When the C–W complex (C_O–W_Hf) in m-hafnium dioxide (charge -1, spin 1/2, on the O site with 4 Hf at a mean 2.20 Å, about C1 symmetry, nucleus: O with 1 W at 2.14 Å and 3 Hf at 2.15 to 2.29 Å, 2.14 Å from the atom with the most spin) is calculated with r²SCAN on HSE06 geometries (remark: in a test radical the isotropic part was over 25% off the all-electron value), the isotropic part of the ¹⁷O hyperfine tensor is -8.43 MHz and the uniaxial hyperfine constant b of the oxygen-17 nucleus (A∥ = a + 2b) is -3.44 MHz.

We ran DFT-HSE06 on the Ge–Hf complex (Ge_Zr–Hf_Zr) in monoclinic zirconium oxide (space group P21/c) (charge -1, spin 1/2, about C1 symmetry, nucleus: O with 3 Zr at 2.08 to 2.19 Å, 2.57 Å from the atom with the most spin) (remark: this charge is never the stable one) and found that its isotropic part of the ¹⁷O hyperfine tensor is -32.7 MHz, its uniaxial hyperfine constant b of the oxygen-17 nucleus (A∥ = a + 2b) is -4.89 MHz, its nuclear quadrupole coupling constant of ¹⁷O is -1.09 MHz, its EFG asymmetry parameter η is 0.14, its integrated spin magnetization in the atom's Voronoi volume is 0.042 electrons and its site-projected net spin of s character (PAW sphere) is 0.004 electrons.